DFT results

At the r2SCAN meta-GGA level, cesium lithium copper selenide (CsLiCu2Se3) (P4_2/mmc, No. 131) shows a minimum principal-axis plasma energy ħω_p,min of 1.95 eV, a second-largest principal plasma energy ħω_p as a fraction of the largest of 1, an α_sol (flat surface) of 65 %, a visible light transmission (VLT) at 200 nm film thickness of 25 %, a plasmonic quality factor −ε1/ε2 at 555 nm of 0.00 and a R(555 nm) of 4 %.

At the r2SCAN meta-GGA level, gallium aluminum oxide (Ga2AlO4) (Imma, No. 74) shows a minimum principal-axis plasma energy ħω_p,min of 0.53 eV, a second-largest principal plasma energy ħω_p as a fraction of the largest of 0.93, an α_sol (flat surface) of 76 %, a visible light transmission (VLT) at 10 nm film thickness of 79 %, a plasmonic quality factor −ε1/ε2 at 633 nm of 0.00 and a R(633 nm) of 9 %.

At the r2SCAN meta-GGA level, Li3CaHf8Zr4N16 (I4/mmm, No. 139) shows a minimum principal-axis plasma energy ħω_p,min of 5.33 eV, a second-largest principal plasma energy ħω_p as a fraction of the largest of 1, an α_sol (flat surface) of 45 %, a visible light transmission (VLT) at 10 nm film thickness of 83 %, a plasmonic quality factor −ε1/ε2 at 633 nm of 0.00 and a R(633 nm) of 6 %.

According to r2SCAN meta-GGA, Li2AuSn (F-43m) has a minimum principal-axis plasma energy ħω_p,min of 6.81 eV, a second-largest principal plasma energy ħω_p as a fraction of the largest of 1, an α_sol (flat surface) of 31 %, a visible light transmission (VLT) at 10 nm film thickness of 83 %, a plasmonic quality factor −ε1/ε2 at 633 nm of 2.78 and a R(633 nm) of 78 %.

At the r2SCAN meta-GGA level, calcium lanthanum carbide (CaLaC4) (P4/mmm, No. 123) shows a minimum principal-axis plasma energy ħω_p,min of 4.25 eV, a second-largest principal plasma energy ħω_p as a fraction of the largest of 0.90, an α_sol (flat surface) of 44 %, a visible light transmission (VLT) at 200 nm film thickness of 27 %, a plasmonic quality factor −ε1/ε2 at 555 nm of 0.00 and a R(555 nm) of 4 %.

At the r2SCAN meta-GGA level, Ba8O7 (R-3m) shows a minimum principal-axis plasma energy ħω_p,min of 1.27 eV, a second-largest principal plasma energy ħω_p as a fraction of the largest of 1, an α_sol (flat surface) of 81 %, a plasmonic quality factor −ε1/ε2 at 1550 nm of 1.13, a R(1550 nm) of 61 % and a polarization contrast in reflectance at 1550 nm of 0 points.

At the r2SCAN meta-GGA level, ScHfN2 (R-3m) (wavelength: 633, thickness: 10) shows a minimum principal-axis plasma energy ħω_p,min of 6.73 eV, a second-largest principal plasma energy ħω_p as a fraction of the largest of 0.98, an energy width ΔE of the transparent range above the lowest plasmon resonance of 0.49 eV, a R(633 nm) of 90 %, a plasmonic quality factor −ε1/ε2 at 633 nm of 7.03 and a lightness index L* of 89.

According to r2SCAN meta-GGA, Cu11Zn3GeS15 (Cm, No. 8) (wavelength: 555, thickness: 200) has a minimum principal-axis plasma energy ħω_p,min of 0.94 eV, a second-largest principal plasma energy ħω_p as a fraction of the largest of 0.99, an energy width ΔE of the transparent range above the lowest plasmon resonance of 0.14 eV, a R(555 nm) of 8 %, a plasmonic quality factor −ε1/ε2 at 555 nm of 0.00 and a lightness index L* of 36.

According to r2SCAN meta-GGA, lanthanum aluminum iodide (La2AlI3) (P-3m1, No. 164) (wavelength: 555, thickness: 200) has a minimum principal-axis plasma energy ħω_p,min of 0.04 eV, a second-largest principal plasma energy ħω_p as a fraction of the largest of 1, a R(555 nm) of 17 %, a plasmonic quality factor −ε1/ε2 at 555 nm of 0.00, a lightness index L* of 50 and a color coordinate a* of 13.

According to r²SCAN+rVV10, Ge3Te2Cl6 (P-3, No. 147) (wavelength: 555, thickness: 200) has a minimum principal-axis plasma energy ħω_p,min of 0.00 eV, a second-largest principal plasma energy ħω_p as a fraction of the largest of 1, an energy width ΔE of the transparent range above the lowest plasmon resonance of 0.00 eV, a R(555 nm) of 18 %, a plasmonic quality factor −ε1/ε2 at 555 nm of 0.00 and a lightness index L* of 49.

At the r2SCAN meta-GGA level, Cs3KGe (I-43m) (wavelength: 555, thickness: 200) shows a minimum principal-axis plasma energy ħω_p,min of 1.54 eV, a second-largest principal plasma energy ħω_p as a fraction of the largest of 1, an energy width ΔE of the transparent range above the lowest plasmon resonance of 0.00 eV, a R(555 nm) of 18 %, a plasmonic quality factor −ε1/ε2 at 555 nm of 0.00 and a lightness index L* of 48.

At the r²SCAN+rVV10 level, lanthanum magnesium sulfide (La2MgS3) (P-3m1, No. 164) shows a minimum principal-axis plasma energy ħω_p,min of 0.69 eV, a second-largest principal plasma energy ħω_p as a fraction of the largest of 1, an α_sol (flat surface) of 52 %, a visible light transmission (VLT) at 200 nm film thickness of 2 %, a plasmonic quality factor −ε1/ε2 at 555 nm of 0.25 and a R(555 nm) of 25 %.

According to r2SCAN meta-GGA, LiZn5N4 (P-42m) (wavelength: 633, thickness: 10) has a minimum principal-axis plasma energy ħω_p,min of 2.99 eV, a second-largest principal plasma energy ħω_p as a fraction of the largest of 1, an energy width ΔE of the transparent range above the lowest plasmon resonance of 0.00 eV, a R(633 nm) of 5 %, a plasmonic quality factor −ε1/ε2 at 633 nm of 0.00 and a lightness index L* of 28.

At the DFT (PBEsol) level, Cs2Rb4O (I41/acd) (wavelength: 633, thickness: 10) shows a minimum principal-axis plasma energy ħω_p,min of 2.03 eV, a second-largest principal plasma energy ħω_p as a fraction of the largest of 1, an energy width ΔE of the transparent range above the lowest plasmon resonance of 9.07 eV, a R(633 nm) of 59 %, a plasmonic quality factor −ε1/ε2 at 633 nm of 1.54 and a lightness index L* of 72.

According to r2SCAN meta-GGA, calcium zirconium nitride (Ca4ZrN3) (R-3m, No. 166) has a minimum principal-axis plasma energy ħω_p,min of 0.65 eV, a second-largest principal plasma energy ħω_p as a fraction of the largest of 1, an α_sol (flat surface) of 60 %, a visible light transmission (VLT) at 10 nm film thickness of 65 %, a plasmonic quality factor −ε1/ε2 at 633 nm of 0.00 and a R(633 nm) of 22 %.

According to r2SCAN meta-GGA, Si13C12N (R3, No. 146) has a minimum principal-axis plasma energy ħω_p,min of 2.74 eV, a second-largest principal plasma energy ħω_p as a fraction of the largest of 0.81, an α_sol (flat surface) of 69 %, a visible light transmission (VLT) at 10 nm film thickness of 95 %, a plasmonic quality factor −ε1/ε2 at 633 nm of 0.00 and a R(633 nm) of 10 %.

According to r2SCAN meta-GGA, Rb2Nb3W3O14F4 (Pmm2, No. 25) has a minimum principal-axis plasma energy ħω_p,min of 0.42 eV, a second-largest principal plasma energy ħω_p as a fraction of the largest of 0.51, an α_sol (flat surface) of 68 %, a visible light transmission (VLT) at 10 nm film thickness of 84 %, a plasmonic quality factor −ε1/ε2 at 633 nm of 0.00 and a R(633 nm) of 14 %.

According to r²SCAN+rVV10, intermetallic Cs5Na4Bi (P4/m, No. 83) (wavelength: 555, thickness: 200) has a minimum principal-axis plasma energy ħω_p,min of 0.97 eV, a second-largest principal plasma energy ħω_p as a fraction of the largest of 0.55, an energy width ΔE of the transparent range above the lowest plasmon resonance of 0.00 eV, a R(555 nm) of 31 %, a plasmonic quality factor −ε1/ε2 at 555 nm of 0.00 and a lightness index L* of 63.

According to r²SCAN+rVV10, HfSBr (R3m) has a minimum principal-axis plasma energy ħω_p,min of 0.39 eV, a second-largest principal plasma energy ħω_p as a fraction of the largest of 1, an α_sol (flat surface) of 76 %, a visible light transmission (VLT) at 10 nm film thickness of 67 %, a plasmonic quality factor −ε1/ε2 at 633 nm of 0.00 and a R(633 nm) of 25 %.

At the r2SCAN meta-GGA level, Bi4Sc2In6Ga4O21 (Cm, No. 8) shows a minimum principal-axis plasma energy ħω_p,min of 0.14 eV, a second-largest principal plasma energy ħω_p as a fraction of the largest of 0.99, an α_sol (flat surface) of 57 %, a visible light transmission (VLT) at 10 nm film thickness of 78 %, a plasmonic quality factor −ε1/ε2 at 633 nm of 0.00 and a R(633 nm) of 7 %.

According to r2SCAN meta-GGA, cesium copper sulfide (CsCu3S3) (Pm-3n, No. 223) has a minimum principal-axis plasma energy ħω_p,min of 2.66 eV, a second-largest principal plasma energy ħω_p as a fraction of the largest of 1, an α_sol (flat surface) of 61 %, a visible light transmission (VLT) at 10 nm film thickness of 88 %, a plasmonic quality factor −ε1/ε2 at 633 nm of 0.00 and a R(633 nm) of 9 %.

According to r2SCAN meta-GGA, Mg8Cu8GaSn7 (F-43m) has a minimum principal-axis plasma energy ħω_p,min of 6.18 eV, a second-largest principal plasma energy ħω_p as a fraction of the largest of 1, an α_sol (flat surface) of 29 %, a visible light transmission (VLT) at 10 nm film thickness of 72 %, a plasmonic quality factor −ε1/ε2 at 633 nm of 2.27 and a R(633 nm) of 73 %.

At the r2SCAN meta-GGA level, potassium niobium oxide (K4NbO4) (P-42_1c, No. 114) (wavelength: 633, thickness: 10) shows a minimum principal-axis plasma energy ħω_p,min of 1.81 eV, a second-largest principal plasma energy ħω_p as a fraction of the largest of 0.78, an energy width ΔE of the transparent range above the lowest plasmon resonance of 4.40 eV, a R(633 nm) of 7 %, a plasmonic quality factor −ε1/ε2 at 633 nm of 0.00 and a lightness index L* of 20.

According to r2SCAN meta-GGA, magnesium titanium oxide (MgTi2O4) (R3m, No. 160) (wavelength: 633, thickness: 10) has a minimum principal-axis plasma energy ħω_p,min of 0.19 eV, a second-largest principal plasma energy ħω_p as a fraction of the largest of 1, an energy width ΔE of the transparent range above the lowest plasmon resonance of 2.99 eV, a R(633 nm) of 25 %, a plasmonic quality factor −ε1/ε2 at 633 nm of 0.83 and a lightness index L* of 46.